Computed values

SrRuO₃ (SRO) (space group Cmcm, No. 63); MS2 (remark: doubtful); density of states within about 0.2 eV of the Fermi level: 0.445 states/eV per atom
SnGeBi₄Te₈, two-dimensional structure, +3.6% in-plane biaxial strain; DFT-PBE; ionization potential: 5.21 eV
GaInAl₂O₆ (space group P6̄m2, No. 187), fixed Sc₂InGaO₆ cell; DFT (LDA); calculated smallest direct gap: 1.612 eV
Hf2S3Se (space group P3m1); MACE-MPA-0 (machine-learned potential) (remark: doubtful: it includes the strain energy of another functional's geometry); energy of formation: -1.33 eV per atom
ordered Hf₀.₇₅Ti₀.₂₅O₂ (space group C222, No. 21); DFT-PBE; mean electron mass: 1.01 electron masses
NiAs-type MoN (space group P63/mmc), +2% uniaxial strain along [1-100]; DFT-PBE (remark: doubtful: the k-mesh, or the interpolation on it, may be too coarse); density of states within about 0.2 eV of the Fermi level: 0.483 states/eV per atom; mean Fermi velocity: 6.697 10⁵ m/s
Zn₂Cd₂S₃Te (space group P3m1, No. 156); PET-OMat-S (machine-learned potential); volume: 25.3 Å³ per atom
C (space group Fd-3m); DFT-PBEsol; bulk modulus: 451 GPa [measured: bulk modulus = 450 GPa (diamond)]
Ta₂ScLaS₈ (space group Cm, No. 8); DFT-r2SCAN; hole mass (harmonic mean over directions): 3.541 m_e
ordered In₀.₇₅Ga₀.₂₅Te (space group I422, No. 97), (001) in-plane biaxial strain of +4.5%, no out-of-plane cell relaxation; DFT-PBE; hole mass (harmonic mean over directions): 0.464 m_e; energy relative to the unstrained cell: 14.38 meV/atom; mean in-plane stress, positive in tension: 1.589 GPa
orthorhombic vanadium pentoxide (space group Pmmn, No. 59), biaxial ε_∥ = +1%, (100) plane; DFT-PBEsol; hole mass (harmonic mean over directions): 3.216 m_e; energy relative to the unstrained cell: 0.668 meV/atom; mean in-plane stress, positive in tension: 1.030 GPa
GaMo₂ (space group P6₃/mmc, No. 194); PET-MAD-S 1.6 (machine-learned potential); energy of formation: 0.12 eV per atom
Al₃GaP₂As₂ (space group Pm, No. 6), under uniaxial strain of +0.8% in the [001] direction; PET-OMAD-S (machine-learned potential); energy relative to the unstrained cell: 0.460 meV/atom; uniaxial stress, positive in tension: 0.850 GPa
SmPd2Ga2 (space group I4/mmm), +2% biaxial strain in the (110) plane; LDA (VWN); density of states within about 0.2 eV of the Fermi level: 2.373 states/eV per atom; spin polarisation near the Fermi level: 78.57 %; largest spin moment on one atom: 5.606 μB
Cu₅AuCl₆ (space group P3m1, No. 156); DFT (LDA); hole mass (harmonic mean over directions): 1.170 m_e
ScSbSe2Te (space group R3m); PBE+D3(BJ) (remark: doubtful); static permittivity: 39.3